First-principles data

| Compound | Theory | Nearest-neighbour distance from adsorbate Ir to surface Ir [Å] | Smallest bond length between C of the adsorbate and Ir of the surface [Å] | Largest C-C bond length inside the adsorbate [Å] | Longest Ir–C bond in the adsorbed species [Å] |
|---|---|---|---|---|---|
| Ir(CH2CHCHCH) adsorbed on Ir(100) | rev-vdW-DF2 | 2.54 | 2.07 | 1.50 | 2.29 |